First-principles data

When a Cd substitutional on Ga next to an As substitutional on N (Cd_Ga–As_N) in α-gallium(III) nitride (charge 0, spin 1/2, about Cs symmetry, nucleus: Ga with 4 N at 1.93 to 1.95 Å, 4.93 Å from the atom with the most spin, mean of 2 alike) is calculated with PBEsol on HSE06 geometries (remark: the isotropic part lacks core polarization), the Fermi contact term for ⁶⁹Ga is 19.2 MHz and the ⁶⁹Ga anisotropic hyperfine parameter b (A∥ = a + 2b) is 2.62 MHz.

When a H interstitial next to a Ti substitutional on Ga (H_i–Ti_Ga) in monoclinic gallia (charge +1, spin 1/2, on the Ga site with 6 O at a mean 2.00 Å, about C1 symmetry, nucleus: Ga with 6 O at 1.93 to 2.09 Å, 3.04 Å from the atom with the most spin) is calculated with DD-PBE0 on HSE06 geometries (remark: the isotropic part lacks core polarization), the Fermi contact term for ⁶⁹Ga is 122 MHz and the ⁶⁹Ga anisotropic hyperfine parameter b (A∥ = a + 2b) is 1.58 MHz.